First-principles data

* alpha-quartz SiO₂ (space group No. 154), Oᵢ–Sn_{Si} center, q = +1, S = 1/2, approximately C1 symmetry: r2SCAN on HSE06 geometries net spin on all the O atoms 1.00 electrons, net spin on all the Si atoms 0.00 electrons, net spin on all the Sn atoms 0.00 electrons